Compound  Method  Remark  Reaction energy (each species adsorbed separately) [eV]
the reaction HCOOH* + Cl* → HCOO* + HCl* on Ru(0001)  rev-vdW-DF2  not checked against measurements  0.93
conversion of adsorbed CHCHCHCC and adsorbed oxygen into adsorbed CCHCHCC and adsorbed OH on Mo(111)  r2SCAN+rVV10//rev-vdW-DF2  not checked against measurements  0.61